Computed values

GGA-PBE predicts that SnGe3Si2N8 [Pm] (remark: doubtful) has an orientationally averaged effective hole mass (harmonic average) of 1.989 m_e.
vdW-DF-cx gives LiNbO3-type LiO₃Ta (+2.4% biaxial strain parallel to (112̄0)) an orientationally averaged effective hole mass (harmonic average) of 1.826 m_e.